Computed values

When an N atom (in C4H14N3Ti; bonded to 2 H and Ti; donating an H bond to N) of the adsorbed product of the step N-Ti(NMe2)3* + NH3 → N-Ti(NH2)(NMe2)2* + HNMe2 (earlier: Ti(NMe2)4 binds at N-H and loses NMe2 as HNMe2) on β-Si3N4 (0001) with surface densities of 6.0 nm⁻² for NH2 and 6.0 nm⁻² for NH (adsorption density 0.67 nm⁻²) is calculated with r2SCAN on r2SCAN+rVV10 geometries (remark: the product may have lower forms), the initial-state Bader charge of N (no core hole) is -1.38 e, the N Bader charge (core-hole state, incl. hole charge) is -1.28 e and the adsorbate Bader electron gain in the core-hole state (overstates charge transfer) is 0.17.
We ran r2SCAN on r2SCAN+rVV10 geometries on a surface N atom (bonded to 4 Ga; 2.7 Å below the surface's top heavy atom; one of 6 alike) of GaN(10-10) fully covered with Ga-NH2 and N-H groups (one NH2 per top Ga, one H per top N) and found that its initial-state Bader charge of N (no core hole) is -1.62 e and its N Bader charge (core-hole state, incl. hole charge) is -1.35 e.